First-principles data

When BHOH(ads) → BH(ads) + OH(ads) on Mo(111) is calculated with rev-vdW-DF2, the r(B···O) of the scissile bond in the transition structure is 1.98 Å, the transition-state imaginary-mode wavenumber with immobile slab atoms, sign dropped is 294 1/cm, the net charge on the adsorbate at the saddle point (Bader partitioning) is -1.09 e and the change in forward activation energy on including zero-point energy is -0.07 eV.
When fluorine substituting for oxygen in amorphous InGaZnO4 generated with a cooling rate of 270 K/ps (oxygen site, original nearest neighbors: Ga 1.82 Å, In 2.14 Å, In 2.32 Å) is calculated with DFT-HSE06 (remark: a learned potential made the glass; not checked against measurements; one site in one model), the (+1/-1) charge transition level below the CBM is -0.74 eV.
When the aqueous equilibrium [Co(NH2OH)(H2O)5]²⁺ + NH2OH ⇌ [Co(NH2OH)2(H2O)4]²⁺ + H2O (ligand, in any protonation state: hydroxylamine) is calculated with PBE0-D3(BJ)/SMD//B3LYP-D4 with 12 explicit outer waters (remark: the same calculation in ωB97M-V/SMD missed its lab check; the method's mean absolute error on like measurements is 2.2 log units), the decadic logarithm of the complexation constant at 25 °C is 3.4.
We ran PBE0-D3(BJ)//ωB97X-D3(BJ) on the gas-phase dissociative ionization e⁻ + WF6(PMe3) → WF6 + PMe3⁺ + 2 e⁻ (remark: not checked against measurements) and found that its thermochemical onset at 0 K is 8.27 eV.
When the reaction N-H* + WF6 → N-WF5* + HF at a full inhibitor layer of acetylacetone (enol) (bound by Hacac + NH2* → C5H7O2* + NH3; 3.4 per nm²), less one molecule per cell, on amorphous Si3N4 film surface with NH2 and NH site densities of 4.3 and 4.3 nm⁻², respectively (surface cell area 1.16 nm², p = 10 Pa) is calculated with transition-state theory on rev-vdW-DF2//r²SCAN+rVV10 (remark: not checked against measurements; from a constrained structure, not a true saddle; its edge-sharing tetrahedra may be unusually reactive; one patch of a glass that a learned potential made; the slab has a lower form; with estimated vibrations), the lg(r_net / s⁻¹) per site, competing pathways excluded, T = 250 °C is -11.5, the lg(r_net / s⁻¹) per site, competing pathways excluded, T = 400 °C is -8.7 and the lg(r_net / s⁻¹) per site, competing pathways excluded, T = 550 °C is -6.9.
When Si2H6 adsorbed on α-cristobalite SiO2(101) with 4.9 single silanols per nm² (coverage 0.61 per nm², intact) is calculated with r²SCAN+rVV10 (remark: some Bader basins are ill defined), the net Bader charge of the adsorbate is 0.02 e.
When the gas-phase dissociative electron attachment e⁻ + In(vinyl) → In⁻ + C2H3 is calculated with CCSD(T)//ωB97X-D3(BJ) (remark: not checked against measurements; an atom's spin-orbit lowering may be too small), the thermochemical onset at 0 K is 2.28 eV.
We ran ωB97M-V/C-PCM//B3LYP-D4 on the H3O⁺-assisted cleavage of the Si–N bond of Si(NHSiH3)(NH2)2-NH2 (a Si3N4 model cluster) by HF in water (3 more waters included explicitly, 1 mol dm⁻³ etchant with its components already associated, proceeds associatively) (remark: this method missed its lab check) and found that its free energy of the fourth transition state (forming the Si–F bond) with respect to the isolated reactants at 25 °C is -72.6 kJ/mol, its free energy of the adduct INT4 relative to the isolated reactants at 25 °C is -171.3 kJ/mol, its Gibbs energy change from the separated reactants to the fifth transition state (Si–N bond rupture) at 25 °C is -139.5 kJ/mol and its ΔG of the product complex vs. separated reactants (25 °C) is -166.5 kJ/mol.
When the aqueous equilibrium [Ni(H2O)6]²⁺ + NCS⁻ ⇌ [Ni(NCS)(H2O)5]⁺ + H2O (ligand, in any protonation state: thiocyanate) is calculated with r²SCAN-D4/SMD//B3LYP-D4 with no outer waters (remark: the same calculation in ωB97M-V/SMD missed its lab check; the method's mean absolute error on like measurements is 8.8 log units), the decadic logarithm of the complexation constant at 25 °C is 8.0.
When the gas-phase dissociative ionization e⁻ + GeHMe2 → GeMe2 + H⁺ + 2 e⁻ is calculated with B2GP-PLYP-D3(BJ)//ωB97X-D3(BJ) (remark: not checked against measurements; a structure keeps a stray imaginary mode), the thermochemical onset at 0 K is 15.83 eV.
We ran ωB97M-V//ωB97X-D3(BJ) on gaseous IO (name: iodine monoxide) and found that its O 2p character of the excess-electron orbital in the relaxed anion is 70 %, its I 5p character of the excess-electron orbital in the relaxed anion is 27 % and its RMS radius of the excess-electron orbital in the relaxed anion is 1.6 Å.
We ran DD-r²SCAN + one-dimensional multiphonon theory with HSE06 coupling on As_O in baddeleyite-type HfO2 (O site with Hf coordination number 4 and average bond distance 2.20 Å, supercell moment 0 μB for charge +3, 1 μB for charge +2, metastable atomic arrangement for charge +2) (remark: it has rearranged away from the named sites; one charge is never the lowest (negative U); from an extrapolated curve; near or past the s-wave limit, so it only shows fast capture; such values missed their lab check badly, and real capture can be far faster) and found that its electron capture cross section by direct multiphonon emission at 300 K for the defect in charge state +3 is 2.2e-15 cm².
We ran rev-vdW-DF2 with HSE06 band edges on Cl_i in monoclinic ordered Sc0.125Al0.875N in Cm, no. 8 (ordered compound, μi set to the pure elements) (remark: a lower state may be missing; not converged with the cell's size; not checked against measurements) and found that its midgap formation energy is 5.46 eV and its defect charge state q (EF at midgap) is 0.00 e.
We ran PBE0-D3(BJ)//ωB97X-D3(BJ) on the gas-phase dissociative ionization e⁻ + RhCp(NMe3) → RhCp⁺ + NMe3 + 2 e⁻ (remark: not checked against measurements) and found that its thermochemical onset at 0 K is 7.67 eV.
We ran r²SCAN on HSE06 geometries on a nearest-neighbor V_N–C_N pair in sinoite (Si2N2O) (charge +3, spin 1/2, about C1 symmetry, nucleus: O with 2 Si at 1.62 to 1.63 Å, 2.79 Å from the atom with the most spin) and found that its ¹⁷O quadrupolar coupling constant CQ is -4.92 MHz and its net spin within the atom's Voronoi cell is 0.028 electrons.
When a Sn atom (bonded to 4 O, and to O of the surface) of intact adsorbed Sn(OMe)4 on hydroxylated alpha-phase Al2O3 (0001) with 15.3 × 10¹⁴ bridging OH groups per cm² (at a coverage of 0.73/nm²) is calculated with PBEsol ΔSCF on r²SCAN+rVV10 geometries (remark: not checked against measurements), the core-level Sn 3d5/2 binding-energy shift (relative to Sn bonded to 4 O in gaseous Sn(OMe)4) is -1.46 eV.
When the reaction Cu(HCOO)2* → Cu(HCOO)2(g) at the added Cu atom (originally bonded to 3 Cu) on Cu(111) + adatom (1.37 nm² supercell) is calculated with rev-vdW-DF2//r²SCAN+rVV10 (remark: not checked against measurements; a state may be metastable), the energy to desorb the etch product is 2.43 eV.
We ran harmonic transition-state theory on rev-vdW-DF2 on Ni(CH2CHCH2)2* + O* → Ni(CH2CHCH2)(CH2CHCH)* + OH* on Ni(111) (remark: this method missed its lab check on barriers) and found that its log₁₀(k1/s⁻¹), forward step, per site with θ = 1 for each adsorbed reactant, T = 200 °C is 3.3, its log₁₀(k1/s⁻¹), forward step, per site with θ = 1 for each adsorbed reactant, T = 300 °C is 5.0, its log₁₀(k1/s⁻¹), forward step, per site with θ = 1 for each adsorbed reactant, T = 400 °C is 6.3 and its common logarithm of the rate constant of the back reaction in s⁻¹ per site, at 300 °C and unit coverages is 2.1.
When glide on (111) with slip vector 1/2[1-10] in cubic GaP in F-43m, no. 216 (glide-set plane) is calculated with PBEsol on r²SCAN geometries (remark: not checked against measurements), the unstable stacking fault energy γ_usf with in-plane relaxation also allowed is 1412 mJ/m².
When a C atom (bonded to 3 H and N; one of 8 alike) of intact adsorbed Hf(NMe2)4 on clean W(110) (at a coverage of 0.88/nm²) is calculated with PBEsol ΔSCF on r²SCAN+rVV10 geometries (remark: not checked against measurements; at best metastable, as a reacted form is lower; the hole is probably overscreened in this small cell; a charge-transfer final state, so the main line may lie higher), the C 1s core-level shift relative to C bonded to 3 H and N in gas-phase Hf(NMe2)4 (adsorbate-free surface's work function added) is 0.34 eV.
We ran DFT-r2SCAN on an O atom (bonded to 3 In and 1 Zn; 3.00 Å from the defect) at an O vacancy (charge +2; the missing O was bonded to 2 In, 1 Ga and 1 Zn; nearest metals Zn at 2.0 Å, Ga at 2.4 Å, In at 2.4 Å, In at 2.4 Å and Zn at 3.2 Å) in a-InGaZnO (In:Ga:Zn = 2:1:2) (remark: not checked against measurements; a learned potential made the glass; includes a lasting rearrangement of the glass; without the cell's charged background, about 0.2 eV higher per unit of positive charge; with the core hole its sign may differ) and found that its initial-state contribution to the O 1s binding energy shift from the average over O atoms in the defect-free film is 0.34 eV and its O 1s binding energy shift without final-state effects, relative to the same atom in the absence of the defect is 0.19 eV.
When a substrate-free Hf0.5Zr0.5O2 film with a thickness of 4 cation layers, cut parallel to the (010) plane of the polar Pca21 crystal (polar c axis, layer-by-layer Hf/Zr ordering, 2 adsorbed H2O per face per 27 Å² surface unit cell) is calculated with r²SCAN+rVV10 (remark: the same calculation in HSE06 missed its lab check; sensitive to the arrangement of H; the k-mesh can miss a band edge), the mean bulk-based ionization potential (IP) of the top and bottom surfaces is 7.00 eV.
We ran DFT-PBEsol on tetragonal (P42/nmc) HfO2 with Y on 3.12% of the cation sites, Sc on 3.12% of the cation sites and compensating vacancies on 1.56% of the O sites (stress-free, one quasi-random Hf30YScO63 cell) (remark: the same calculation in r2SCAN+rVV10 missed its lab check; the tetragonal cell is distorted, and is tetragonal only on average) and found that its average clamped static dielectric constant is 36.2, its ε_min^S (static, smallest principal value) is 20.7, its intermediate principal value of the clamped static dielectric tensor is 39.3 and its largest eigenvalue of the static dielectric tensor at fixed strain is 48.7.
When an N atom (bonded to 4 Ta at 2.06 to 2.20 Å; in the electrode's outer plane) in a stack of monoclinic-phase HfO2(001) capacitor with TaN(001) electrodes is calculated with DFT-r2SCAN (remark: one small model of the interface; the stack has a lower, rebuilt form), the topological (Bader) charge of N in the ground state is -1.65 e.